non-crystalline InGaZnO4, O atom (of a hydroxyl; neighbours In at 2.23 Å (which has 5 O), In at 2.28 Å (6 O), In at 2.52 Å (6 O); H at 0.974 Å; 0.97 Å from the defect) at interstitial H (charge +1; as a hydroxyl; nearest metals In at 2.4 Å, In at 2.6 Å, Ga at 2.9 Å, In at 3.0 Å and Ga at 3.1 Å), broadened by 1 eV, energy scale aligned to the experimental peak of ZnO by LAK with a full core hole on r²SCAN geometries (remark: such values missed their lab check; a learned potential made the glass) → O K-edge XANES onset energy at σ = 0.25 Mb 533.45 eV, E_centroid (O K-edge XAS, 528–548 eV) 539.00 eV, O K-edge XAS peak position (1st of 2 peaks) 535.6 eV, hν at the 2nd of 2 O K-edge absorption maxima 540.6 eV
amorphous In-Ga-Zn-O (In:Ga:Zn = 2:1:2), O atom (of a hydroxyl; neighbours Zn at 1.92 Å (which has 4 O), In at 2.18 Å (5 O); H at 0.990 Å; 0.99 Å from the defect) at interstitial H (charge +1; as a hydroxyl; nearest metals Zn at 2.4 Å, In at 2.5 Å, Ga at 2.5 Å, Ga at 2.5 Å and Zn at 2.6 Å), broadened by 1 eV, energy scale aligned to the experimental peak of ZnO by r²SCAN with half a core hole (remark: such values missed their lab check; a learned potential made the glass) → O K-edge XANES onset energy at σ = 0.25 Mb 533.78 eV, E_centroid (O K-edge XAS, 528–548 eV) 539.84 eV, O K-edge NEXAFS peak energy (sole peak) 539.2 eV
a-InZnO (In:Zn = 1:3), O atom (neighbours Zn at 1.98 Å (which has 4 O), In at 2.06 Å (5 O), Zn at 2.07 Å (4 O), In at 2.17 Å (5 O); 3.47 Å from the defect) at an O vacancy (charge +2; the missing O was bonded to 1 In and 3 Zn; nearest metals Zn at 1.7 Å, In at 2.0 Å, Zn at 2.6 Å, Zn at 3.1 Å and Zn at 3.2 Å), broadened by 1 eV, energy scale aligned to the experimental peak of ZnO by r²SCAN with a full core hole (remark: such values missed their lab check; a learned potential made the glass) → O K-edge XANES onset energy at σ = 0.25 Mb 531.39 eV, E_centroid (O K-edge XAS, 528–548 eV) 538.80 eV, O K-edge XAS peak position (1st of 4 peaks) 534.6 eV, hν at the 2nd of 4 O K-edge absorption maxima 537.3 eV, O K-edge XAS peak energy E_peak (3rd of 4) 542.8 eV, energy of the 4th of 4 peaks in the oxygen K-edge X-ray absorption spectrum 545.4 eV
amorphous In-Ga-Zn-O (In:Ga:Zn = 10:1:1), O atom (neighbours Ga at 1.83 Å (which has 4 O), In at 2.11 Å (5 O), In at 2.14 Å (6 O)), defect-free quenched configuration #4, spectral broadening 1 eV, measured ZnO peak used as the energy calibration standard by r²SCAN with half a core hole (remark: such values missed their lab check; a learned potential made the glass) → O K-edge XANES onset energy at σ = 0.25 Mb 531.74 eV, E_centroid (O K-edge XAS, 528–548 eV) 538.63 eV, O K-edge XAS peak position (1st of 3 peaks) 534.2 eV, hν at the 2nd of 3 O K-edge absorption maxima 536.7 eV, O K-edge XAS peak energy E_peak (3rd of 3) 539.8 eV
a-InGaO (In:Ga = 1:1), O atom (neighbours In at 2.17 Å (which has 5 O), In at 2.17 Å (5 O), In at 2.19 Å (6 O), In at 2.31 Å (6 O)), defect-free quenched configuration #4, spectral broadening 1 eV, measured ZnO peak used as the energy calibration standard by r²SCAN with half a core hole (remark: such values missed their lab check; a learned potential made the glass) → O K-edge XANES onset energy at σ = 0.25 Mb 531.37 eV, E_centroid (O K-edge XAS, 528–548 eV) 538.42 eV, O K-edge XAS peak position (1st of 2 peaks) 532.9 eV, hν at the 2nd of 2 O K-edge absorption maxima 539.8 eV
amorphous In-Ga-Zn-O (In:Ga:Zn = 1:3:6), O atom (neighbours Ga at 1.92 Å (which has 5 O), Zn at 1.96 Å (4 O), Zn at 1.97 Å (5 O), Zn at 2.09 Å (5 O)), defect-free quenched configuration #2, spectral broadening 1 eV, measured ZnO peak used as the energy calibration standard by r²SCAN with a full core hole (remark: such values missed their lab check; a learned potential made the glass) → O K-edge XANES onset energy at σ = 0.25 Mb 532.01 eV, E_centroid (O K-edge XAS, 528–548 eV) 538.84 eV, O K-edge XAS peak position (1st of 4 peaks) 534.4 eV, hν at the 2nd of 4 O K-edge absorption maxima 536.6 eV, O K-edge XAS peak energy E_peak (3rd of 4) 542.4 eV, energy of the 4th of 4 peaks in the oxygen K-edge X-ray absorption spectrum 546.6 eV
amorphous In-Ga-Zn-O (In:Ga:Zn = 2:2:1), O atom (neighbours Zn at 1.98 Å (which has 4 O), In at 2.11 Å (5 O), Zn at 2.12 Å (5 O), In at 2.27 Å (6 O)), defect-free quenched configuration #4, spectral broadening 1 eV, measured ZnO peak used as the energy calibration standard by LAK with a full core hole on r²SCAN geometries (remark: such values missed their lab check; a learned potential made the glass) → O K-edge XANES onset energy at σ = 0.25 Mb 531.31 eV, E_centroid (O K-edge XAS, 528–548 eV) 538.59 eV, O K-edge XAS peak position (1st of 3 peaks) 534.1 eV, hν at the 2nd of 3 O K-edge absorption maxima 537.6 eV, O K-edge XAS peak energy E_peak (3rd of 3) 542.9 eV
amorphous In-Ga-Zn-O (In:Ga:Zn = 4:2:3), O atom (neighbours In at 2.12 Å (which has 5 O), In at 2.16 Å (6 O), In at 2.25 Å (6 O), In at 2.37 Å (6 O)), defect-free quenched configuration #1, spectral broadening 1 eV, measured ZnO peak used as the energy calibration standard by LAK with a full core hole on r²SCAN geometries (remark: such values missed their lab check; a learned potential made the glass) → O K-edge XANES onset energy at σ = 0.25 Mb 531.43 eV, E_centroid (O K-edge XAS, 528–548 eV) 538.30 eV, O K-edge XAS peak position (1st of 2 peaks) 532.9 eV, hν at the 2nd of 2 O K-edge absorption maxima 540.1 eV
amorphous In-Ga-Zn-O (In:Ga:Zn = 3:1:1), O atom (neighbours Ga at 1.95 Å (which has 4 O), In at 2.15 Å (5 O), In at 2.18 Å (5 O), In at 2.25 Å (6 O)), defect-free quenched configuration #4, spectral broadening 1 eV, measured ZnO peak used as the energy calibration standard by r²SCAN with a full core hole (remark: such values missed their lab check; a learned potential made the glass) → O K-edge XANES onset energy at σ = 0.25 Mb 532.18 eV, E_centroid (O K-edge XAS, 528–548 eV) 538.56 eV, O K-edge XAS peak position (1st of 3 peaks) 533.6 eV, hν at the 2nd of 3 O K-edge absorption maxima 536.7 eV, O K-edge XAS peak energy E_peak (3rd of 3) 538.3 eV
amorphous In-Ga-Zn-O (In:Ga:Zn = 5:1:6), O atom (neighbours Zn at 1.91 Å (which has 4 O), In at 2.12 Å (6 O), In at 2.22 Å (6 O), In at 2.51 Å (6 O)), 1 eV broadening applied, energies calibrated with the experimental ZnO peak, for defect-free quenched realization 3 after reorganising to a lower-energy structure by LAK with a full core hole on r²SCAN geometries (remark: such values missed their lab check; a learned potential made the glass) → O K-edge XANES onset energy at σ = 0.25 Mb 531.67 eV, E_centroid (O K-edge XAS, 528–548 eV) 538.11 eV, O K-edge XAS peak position (1st of 4 peaks) 533.4 eV, hν at the 2nd of 4 O K-edge absorption maxima 537.6 eV, O K-edge XAS peak energy E_peak (3rd of 4) 539.0 eV, energy of the 4th of 4 peaks in the oxygen K-edge X-ray absorption spectrum 545.3 eV
amorphous In-Ga-Zn oxide (In:Ga:Zn = 1:2:1), O atom (neighbours Ga at 1.83 Å (which has 4 O), In at 2.10 Å (6 O), In at 2.14 Å (5 O)), defect-free, quenched sample 4, 1 eV broadening, energy scale calibrated to ZnO's measured peak by LAK with a full core hole on r²SCAN geometries (remark: such values missed their lab check; a learned potential made the glass) → O K-edge XANES onset energy at σ = 0.25 Mb 531.90 eV, E_centroid (O K-edge XAS, 528–548 eV) 538.59 eV, O K-edge XAS peak position (1st of 4 peaks) 533.3 eV, hν at the 2nd of 4 O K-edge absorption maxima 539.4 eV, O K-edge XAS peak energy E_peak (3rd of 4) 543.7 eV, energy of the 4th of 4 peaks in the oxygen K-edge X-ray absorption spectrum 546.2 eV
amorphous In-Ga-Zn-O (In:Ga:Zn = 2:1:1), O atom (neighbours In at 2.13 Å (which has 5 O), In at 2.16 Å (5 O), Ga at 2.20 Å (5 O), In at 2.33 Å (5 O); 2.44 Å from the defect) at an O vacancy (charge +2; the missing O was bonded to 4 In; nearest metals In at 2.1 Å, In at 2.5 Å, In at 2.6 Å, In at 2.7 Å and Zn at 3.6 Å), broadened by 1 eV, energy scale aligned to the experimental peak of ZnO by r²SCAN with half a core hole (remark: such values missed their lab check; a learned potential made the glass) → O K-edge XANES onset energy at σ = 0.25 Mb 530.94 eV, E_centroid (O K-edge XAS, 528–548 eV) 538.24 eV, O K-edge XAS peak position (1st of 3 peaks) 532.8 eV, hν at the 2nd of 3 O K-edge absorption maxima 535.9 eV, O K-edge XAS peak energy E_peak (3rd of 3) 540.3 eV